Calculated properties

formula; symmetry; case; method; remark; result
H-covered Si(001)-2×1, with its top layer of Ge; -; reaction H* + H* → H2(g) (recombinative desorption) at the two atoms of one dimer (Ge-H and Ge-H), lateral cell area of 2.36 nm²; r2SCAN+rVV10; -; "ΔE_ZPE of activation -0.12 eV; ΔE_ZPE of the reaction, with the products at infinite separation -0.14 eV"
alpha-quartz SiO2; P3221; N on O's site; DFT-HSE06; "the host's gap may be too narrow; not checked against measurements"; "E(+/0) - E_VBM 1.33 eV; E_CBM - E(+/0) 6.49 eV; E(0/−) - E_VBM 3.73 eV; E_CBM - E(0/−) 4.09 eV"